Simulation summary

According to r²SCAN+rVV10, a NbAs2(10-1)/WC(11-20) junction has a work of separation of 2.14 J/m², a shortest distance across of 1.96 Å and a contact potential of 0.214 eV. According to r²SCAN+rVV10, an Y3Ge5(011)/BaTe3(001) junction (remark: this method failed a lab check: work of separation) has a work of separation of 1.06 J/m². According to r²SCAN with HSE06 band edges, the Cr/a-ZrO2 interface (remark: a learned potential made the glass; doubtful) has a hole barrier of 3.83 eV. According to r²SCAN+rVV10, Fm-3m Pd(100) on Pnma CaZrO3(010) has a shortest distance across of 2.10 Å and an interface dipole of 0.825 eV.